- Cu(BF$_4$)F (space group P2$_1$/c): HSE06, on the structure from r2SCAN electronic permittivity 1.95
- KGaTe2 (space group C2/c): DFT-r2SCAN electronic permittivity 5.72
- pyrochlore bismuth pyrotitanate: DFT-HSE06 electronic permittivity 6.63, lowest optical vibration at Γ -133 cm⁻¹, highest vibration at Γ, with the longitudinal shift 757 cm⁻¹
- Be2PN3 (space group Cmc21): DFT-r2SCAN electronic permittivity 4.34, lowest optical vibration at Γ 332 cm⁻¹, highest vibration at Γ, with the longitudinal shift 1200 cm⁻¹, mean frequency of the polar vibrations 729 cm⁻¹
- Ba(N3)F (space group P63/mmc): DFT-HSE06 electronic permittivity 2.45, lowest optical vibration at Γ 20 cm⁻¹, highest vibration at Γ, with the longitudinal shift 2281 cm⁻¹
- YTiRuO$_6$ (space group P2$_1$/c): HSE06, on the structure from r2SCAN electronic permittivity 6.52
- RbTlEr$_4$Ta$_2$W$_4$O$_{24}$ (space group P$\bar{1}$): PBE0 electronic permittivity 2.71, lowest optical vibration at Γ 24 cm⁻¹, highest vibration at Γ, with the longitudinal shift 1021 cm⁻¹
- GeNb$_2$O$_6$ (space group Cc): r2SCANh electronic permittivity 5.48, lowest optical vibration at Γ 88 cm⁻¹, highest vibration at Γ, with the longitudinal shift 945 cm⁻¹
- BiAsO3 (space group Pc): DFT-r2SCAN electronic permittivity 4.84
- Zn$_8$(NH$_2$)$_8$ClF$_7$ (space group P1): DFT-r2SCAN electronic permittivity 2.65, lowest optical vibration at Γ 49 cm⁻¹, highest vibration at Γ, with the longitudinal shift 3533 cm⁻¹, mean frequency of the polar vibrations 112 cm⁻¹
- CuCo$_4$InSe$_8$ (space group F$\bar{4}$3m): DFT-r2SCAN electronic permittivity 16.92, lowest optical vibration 93 cm⁻¹, highest vibration at Γ, with the longitudinal shift 294 cm⁻¹, largest principal refractive index 4.11, mean Born charge of In 2.33 e
- Cs3LuHf2Ge3TeO16 (space group Cm): r2SCANh electronic permittivity 2.48, lowest optical vibration at Γ 35 cm⁻¹, highest vibration at Γ, with the longitudinal shift 878 cm⁻¹